| Compound | Symmetry | Theory | Cell volume per atom [Å³/atom] |
|---|---|---|---|
| stannite Cu2CdSiTe4 | I-42m | PET-OMAD-S (machine-learned potential) | 27.5 |